| formula | space group | case | theory | remark | substitution energy [eV] |
|---|---|---|---|---|---|
| AuSn2 | Pbca | In substituting for Sn (site 1 of 2), 1 in 16 | GGA-PBE | - | 0.04 |
| TiSnS2Se2 | P3m1 | Ga substituting for Sn, 1 in 4 | PBE+D3(BJ) | - | 0.27 |
| Zn$_3$Al$_5$ | P2/m | Zn-site Ga (next to 8 Al and 4 Zn), 1 in every 12 substituted | GGA-PBEsol | doubtful | 0.03 |
| Ca$_4$InBi | P4mm | Ca-site Sc (next to 1 Bi, 8 Ca and 4 In), 1 in every 16 substituted | GGA-PBE | - | 0.94 |